DFT results

4H-SiC, Al_C, 4H, h-site C, charge +3, 2 unpaired electrons, Al off-site, interstitial-plus-vacancy-like, no free-carrier scattering, 1×10²⁰ cm⁻³, direction-averaged by PBEsol (partly with r²SCAN force constants) + T-matrix and Boltzmann transport (remark: the same calculation in r2SCAN missed its lab check on dopants that give free carriers; the defect's scattering is probably a little low; leaves out scattering by the defect's spin or reorientation; from a small supercell, whose images affect the defect strongly) -> relative reduction in κ_ph (300 K) 72 %, extra thermal resistivity at T = 300 K 5.9 m K/kW